Q: What does r²SCAN+rVV10 give for cubic ordered Mg<sub>0.75</sub>Cd<sub>0.25</sub>Te (P-43m) (anion: Te)?
A: The hydrolysis energy (forming H<sub>2</sub>Te) is -0.59 eV per H₂O.